At the r2SCAN meta-GGA level, the neutral Al vacancy in Pt₂Al₃ (space group No. 164) (under Al-rich growth conditions, 1a site at x = 0, y = 0, z = 0) shows an energy of formation of 2.45 eV. At the HSE06 hybrid DFT level, interstitial Sn (Snᵢ) diffusion in InGaZnO₄ (space group No. 10) (ordered crystalline, charge state +2) (remark: r2SCAN's barrier changed by -0.48 eV from the smaller supercell to the larger, so it may not be converged in the cell's size; In r2SCAN a form with the displaced host atom further from the guest, or the host further rearranged, lies up to 0.3 eV below the lowest compact form) shows a migration energy barrier along the [0 1 0] direction of 1.53 eV. According to HSE06 hybrid DFT, the (101) surface of K2AlF5 (space group P4/mmm) (ending in KF over 2 F, from the bulk band edges) has an electron affinity (EA) of -0.39 eV. At the r²SCAN+rVV10 level, MnTe₅ (space group No. 65) shows an E_exfol of 23.4 meV Å⁻², an energy of exfoliation of 98 meV atom⁻¹, an exfoliation energy relative to a lower-energy bulk stacking of 24.1 meV Å⁻², a N(EF) of the monolayer of 0.37 per eV per atom and a single-layer work function Φ of 4.65 eV. According to r2SCAN meta-GGA, B on Si's site in HfSiO4 (space group I41/amd) has a (+/0) defect level above the top of the valence band of -0.08 eV and a (0/-) defect level above the top of the valence band of 0.52 eV. At the r2SCAN meta-GGA level, the (001) surface of MoSi2-type FeAl2 (space group I4/mmm) (ending in Al over Fe) shows a Fe magnetic moment (topmost sites, within atomic spheres) of 1.32 Bohr magnetons. According to r2SCAN meta-GGA, the (100) surface of AuGeP (space group C2) (ending in P over Ge) has a specific surface energy of 0.82 J/m^2. At the r2SCAN meta-GGA level, the (010) surface of SrLa₂IrO₆ (space group No. 14) (outermost layer O, subsurface O and LaO, from the bulk band edges) shows an ionization potential of 3.51 eV. According to r²SCAN with HSE06 band edges, a N substitutional on P in BaAu₂P₄ (space group No. 70) (Δμ at the growth limit of lowest defect ΔHf) has an E_form (EF at midgap) of 1.60 eV. According to r²SCAN with HSE06 band edges, the N vacancy in Mg₃WN₄ (space group No. 31) (position 2a, x/a = 0, y/b = 0.14, z/c = 0.6) (remark: further charges may be stable) has a 300 K emission peak width (FWHM) for capture of a VBM hole by the 0 charge state of 0.52 eV. According to HSE06 hybrid DFT, a native Te interstitial in Cd₈Te₇Se (space group No. 216) has a zero-phonon line (ZPL) for electron capture at q = +1 of 1.14 eV, a lattice reorganization energy λ (e⁻ capture, initial q = +1) of 0.28 eV, a ⟨ħω⟩ (e⁻ capture, initial q = +1) of 17 meV, a classical nonradiative multiphonon (NMP) barrier for electron capture in charge state +1 of 0.67 eV, an emission peak energy for radiative electron capture in charge state +1 of 0.86 eV and an emission bandwidth at 300 K for electron capture by a center of charge +1 of 0.29 eV. At the r²SCAN with HSE06 band edges level, Sn on Ca's site in CaSnO3 (space group R-3) (in the growth that favours it most) (remark: further charges may be stable) shows a defect formation energy of the +2 charge state for EF at the valence band edge of -5.47 eV, a defect formation energy of the +1 charge state for EF at the valence band edge of -1.91 eV and a defect formation energy of the 0 charge state for EF at the valence band edge of 1.32 eV. At the r2SCAN meta-GGA level, the (011̄) surface of Rb₂Pb₄O₇ (space group No. 2) (outermost layer 2 Rb, subsurface O) shows an energy of occupied surface states above the valence band maximum of 0.27 eV and an average surface stress (fxx + fyy)/2 (positive in tension) of 0.3 N/m. At the r²SCAN+rVV10 level, Nd₂BiN (space group No. 129) shows an E_f of -1.43 eV per atom. At the r2SCAN meta-GGA level, a substitutionally disordered alloy of Cu₂ZnSn₀.₈₇₅Ge₀.₁₂₅S₄ (space group No. 31) shows a V/N of 19.7 Å^3/atom. According to r²SCAN with HSE06 band edges, an Al substitutional on Sn in SrSnO₃ (space group No. 63) (remark: further charges may be stable) has a zero-phonon line (ZPL) for electron capture at q = 0 of 2.43 eV, a lattice reorganization energy λ (e⁻ capture, initial q = 0) of 1.15 eV, a ⟨ħω⟩ (e⁻ capture, initial q = 0) of 51 meV, a lower-bound estimate of the Huang–Rhys parameter S for electron trapping in charge state 0 of 22.6, a classical nonradiative multiphonon (NMP) barrier for electron capture in charge state 0 of 0.35 eV and an emission peak energy for radiative electron capture in charge state 0 of 1.27 eV. At the r²SCAN+rVV10 level, Sr₃ZnGa (space group No. 63) shows a V/N of 33.5 Å^3/atom. At the r2SCAN meta-GGA level, a random alloy of Ag0.733Cu1.267ZnSnS4 (space group I-42m) shows a V/N of 20.9 Å^3/atom. At the HSE06 hybrid DFT level, the (110) surface of CaMgB₁₄ (space group No. 74) (outermost layer half a layer of Mg, subsurface 2 B, from the bulk band edges) shows an electron affinity (EA) of 3.58 eV. According to r²SCAN with HSE06 band edges, Ge on Sb's site in MgTa2Ir3Sb3 (space group Cc) (site 4a at 0.25 0.25 0.26) has a (0/-) defect level above the top of the valence band of 0.04 eV and a (0/-) defect level below the bottom of the conduction band of 1.48 eV. According to r²SCAN+rVV10, Zr₂GaTe (space group No. 63) has a minimum Ga–Ga interatomic distance of 2.48 Å, a distance between the nearest zirconium and gallium atoms of 2.74 Å and a distance between the nearest zirconium and tellurium atoms of 2.93 Å. At the r²SCAN+rVV10 with HSE06 band edges level, the N vacancy in LiAl(NH₂)₄ (space group No. 14) (Wyckoff 4e, x = 0.21, y = 0.54, z = 0.23) (remark: further charges may be stable) shows a number of unpaired electrons (q = +1) of 0.00 and a number of unpaired electrons (q = 0) of 1. According to r2SCAN meta-GGA, the (110) surface of SrMg (space group No. 221) (outermost layer SrMg, subsurface SrMg) has a vacuum work function of 2.84 eV. At the r²SCAN with HSE06 band edges level, a N substitutional on S in NdCuS₂ (space group No. 14) (4e site, x = 0.09, y = 0.73, z = 0.5, in the growth limit that most favours the defect) shows a defect formation energy of the +1 charge state for EF at the valence band edge of 3.68 eV, a defect formation energy of the 0 charge state for EF at the valence band edge of 3.68 eV and a defect formation energy of the -1 charge state for EF at the valence band edge of 3.71 eV.